Crystal  Symmetry  Functional  Remark  Magnetic moment per atom [μB/atom]
Sr2FeAuO6  R-3  r²SCAN+SOC  not the ground state  0.41